r2SCAN gives Li/Ti co-substituted wurtzite GaN with cation-site fractions of 12.5% Li and 25% Ti (zero stress, one Ga₃₀Ti₁₂Li₆N₄₈ SQS supercell, best unconstrained minimum-energy path found for switching 48 f.u.) (remark: not checked against measurements) a switching barrier Eb of 59.9 meV per formula unit.
PBEsol gives Hf₀.₅Zr₀.₅O₂, polar orthorhombic phase (Pca21) ((101) layer, +1% biaxial strain, one quasi-random Hf₁₆Zr₁₆O₆₄ structure, lowest polarization-inversion path found with no constraint on the path, 32 formula units) (remark: not checked against measurements; its saddle is one of uniform reversal) a switching barrier Eb of 52.4 meV per formula unit.
PBEsol gives polar orthorhombic (Pca21) ZrO2 with Lu on 6.25% of the cation sites and compensating vacancies on 1.56% of the O sites ((001) film at -2% biaxial strain, one quasi-random Zr30Lu2O63 cell, uniform polarization reversal through the tetragonal structure) (remark: not checked against measurements) a switching barrier Eb of 29.4 meV per formula unit, a ΔE between final and initial polarization states, E_final − E_initial, with dopants kept on their original sites of 9.8 meV per formula unit and a Ps = ΔP/2 along the c axis of 55.1 μC/cm².
HSE06 on r2SCAN+rVV10 geometries gives Pca2₁ Hf₀.₅Zr₀.₅O₂ with Ca on 3.12% and Ta on 6.25% of the cation sites (zero stress, one Zr₁₅Hf₁₄Ta₂CaO₆₄ SQS supercell, best unconstrained minimum-energy path found for switching 32 f.u.) (remark: not checked against measurements) a switching barrier Eb of 61.8 meV per formula unit.
HSE06 on r2SCAN+rVV10 geometries predicts that Pca2₁ Hf₀.₅Zr₀.₅O₂ with La on 6.25% and Ta on 6.25% of the cation sites (Hf₁₄Zr₁₄La₂Ta₂O₆₄ SQS (one configuration), (001) film strained biaxially by +2%, collective polarization reversal, anions crossing the cation planes, Pbcm-mediated) (remark: not checked against measurements) has a switching barrier Eb of 191.5 meV per formula unit.
HSE06 on r2SCAN+rVV10 geometries predicts that wurtzite Al0.75Sc0.25N with P on 2.08% of the anion sites (stress-free, one quasi-random Al36Sc12PN47 cell, uniform polarization reversal through the layered hexagonal structure) (remark: not checked against measurements) has a switching barrier Eb of 152.3 meV per formula unit.
HSE06 on r2SCAN+rVV10 geometries gives Pca2₁ Hf₀.₅Zr₀.₅O₂ with Y on 12.5% and Mo on 6.25% of the cation sites (zero stress, single Hf₁₃Zr₁₃Y₄Mo₂O₆₄ SQS cell, homogeneous polarization switching with polar and spacer layers interchanged) (remark: not checked against measurements) a switching barrier Eb of 18.9 meV per formula unit.
HSE06 on r2SCAN+rVV10 geometries gives Er-doped polar orthorhombic Hf₀.₅Zr₀.₅O₂ (Pca2₁) with Er on 6.25% of cation sites and charge-compensating vacancies on 1.56% of O sites (Hf₁₅Zr₁₅Er₂O₆₃ SQS (one configuration), (111) film strained biaxially by 0%, collective polarization reversal, anions crossing the cation planes, Pbcm-mediated) (remark: not checked against measurements) a switching barrier Eb of 177.0 meV per formula unit.
HSE06 on r2SCAN+rVV10 geometries predicts that polar orthorhombic (Pca21) ZrO2 with Ca on 6.25% of the cation sites and Ta on 12.5% of the cation sites (stress-free, one quasi-random Zr26Ta4Ca2O64 cell, lowest unconstrained path found for polarization reversal in 32 formula units) (remark: not checked against measurements) has a switching barrier Eb of 24.9 meV per formula unit.
r2SCAN predicts that polar orthorhombic (Pca21) Hf0.25Zr0.75O2 with Mg on 3.12% of the cation sites and compensating vacancies on 1.56% of the O sites (stress-free, one quasi-random Zr24Hf7MgO63 cell, uniform polarization reversal with the polar and spacer layers swapping roles) (remark: not checked against measurements) has a switching barrier Eb of 46.2 meV per formula unit, a ΔE between final and initial polarization states, E_final − E_initial, with dopants kept on their original sites of 17.5 meV per formula unit and a Ps = ΔP/2 along the c axis of 48.1 μC/cm².